{"compound": "Mg3Co2", "space_group": "P4/mbm", "method": "r2SCAN meta-GGA", "theoretical band-gap energy [eV]": 0.0}
{"compound": "tetragonal Li4Mg5Zn16Se21Cl4", "space_group": "I-4m2", "method": "r2SCAN meta-GGA", "theoretical band-gap energy [eV]": 2.2}
{"compound": "cubic Pd3Se4 (210) surface", "space_group": "Fd-3m", "method": "r2SCAN meta-GGA", "specific surface energy [J/m^2]": 0.6}
{"compound": "LiAlTe2", "space_group": "I-42d", "method": "evGW0", "theoretical band-gap energy [eV]": 3.9}
{"compound": "trigonal Cs2O", "space_group": "P-3m1", "method": "optB86b-vdW", "ρ [g/cm^3]": 4.75, "energy relative to competing phases [meV/atom]": -149, "expt.": "Cs2O (R-3m): density = 4.65 g/cm³"}
{"compound": "CsSnI3", "space_group": "P4/mbm", "system": "(101) surface", "method": "r2SCAN+rVV10", "specific surface energy [J/m^2]": 0.2}
{"compound": "tetragonal SmRh2Si2", "space_group": "I4/mmm", "method": "r2SCAN meta-GGA", "ρ [g/cm^3]": 8.24, "energy relative to competing phases [meV/atom]": -94, "density of states at the Fermi level [per eV per atom]": 0.46}
{"compound": "orthorhombic Y5Ni10Ir2", "space_group": "Imm2", "method": "r2SCAN meta-GGA", "ΔH_f [eV/atom]": -0.4}